DFT results

## Li₂SnN₂ [No. 164]
r²SCAN+rVV10 results
compression modulus: 131 GPa

## RhPdB [No. 43]
r²SCAN+rVV10 results
compression modulus: 245 GPa